Compound, Symmetry, System, Functional, Remark, Surface energy [J/m²]
Zn3CaGe2, C2/m, "(100) surface plane, 7.2 Å film", vdW-DF2, doubtful: it includes the strain energy of another functional's geometry, 0.9
TiIrAu, C2/m, "(100) surface, 17.4 Å film", GAM, doubtful: it includes the strain energy of another functional's geometry, 1.7
In2Al3Sb5, I-4m2, "(100) surface, 8.9 Å film", AM05, doubtful: it includes the strain energy of another functional's geometry, 0.5
RbKSc2As2O, I4mm, "(100) surface, 10.8 Å film", r2SCAN, -, 0.9